DFT results

r2SCAN-D4//ωB97X-D3(BJ) gives gaseous MoCl5(thf)⁻ (triplet, anion of: pentachloro(tetrahydrofuran)molybdenum) (remark: the singlet is spin-contaminated, so the true gap is probably about twice this) an E(singlet) − E(triplet) of 0.38 eV.

ωB97M-V//ωB97X-D3(BJ) predicts that gaseous CoCp(vtms) (name: (cyclopentadienyl)(vinyltrimethylsilane)cobalt) (remark: the singlet is spin-contaminated, so the true gap is probably about twice this) has an E(singlet) − E(triplet) of 0.58 eV.

ωB97M-V//ωB97X-D3(BJ) gives gaseous CuF(hfac)⁺ (triplet, cation of: fluoro(hexafluoroacetylacetonato)copper) (remark: the singlet is spin-contaminated, so the true gap is probably about twice this; a ground state's spin is unsure) an E(singlet) − E(triplet) of 0.02 eV.